Calculated properties

r2SCAN+rVV10 gives Sc2Cu2Ba3O5Se2 (#139) a ΔE_f of -2.7 eV atom⁻¹.
r2SCAN meta-GGA gives Li7N2F (#160) a ΔE_f of -0.9 eV atom⁻¹.
r2SCAN meta-GGA gives freieslebenite (PbAgSbS3) a ΔE_f of -0.4 eV atom⁻¹.
r2SCAN meta-GGA gives LuCuAu2Cl6 (lutetium copper gold chloride) (#2) a ΔE_f of -1.2 eV atom⁻¹.